compound & system & method & remark & result \\
\hline
[In(H$_{3}$SiO$_{4}$)$_{2}$(H$_{2}$O)$_{5}$]⁺(aq) & pentagonal bipyramidal, singlet, ligand bound by 2 O, protonated at O ×6; ligand, in any protonation state: silicate & B3LYP-D4/C-PCM with no outer waters & - & minimum In–O_ligand bond length 2.056 Å; longest In–O(ligand) bond length 2.072 Å; shortest indium–water bond length 2.343 Å; In–H2O bond length (max) 2.420 Å \\
V at the bcc Mo Σ19 (116)[1$\bar{1}$0] symmetric tilt boundary & one solute atom per 0.61 nm² & r2SCAN & only its sign was checked against measurements & Rice-Wang change in work of separation per solute atom, solute left in its as-cleaved position (negative if embrittling) 0.41 eV; ΔW$_{sep}$ per unit area, no solute redistribution after cleavage 0.11 J/m^2 \\